DFT results

adsorbed Mo atom on the Si termination of C11b MoSi2(112), top atoms shifted to the lowest form found in the cut's own cell by PBEsol + transition-state theory with r²SCAN vibrations (remark: the same calculation in r2SCAN missed its lab check on pure metals' adatoms; a lower path may exist; may depend on the cell's size; uses lower magnetic states in which it wasn't relaxed; this form of the face wouldn't be stable in equilibrium) -> lg D_defect (D in cm²/s, 300 °C, along [11-1]) -15.1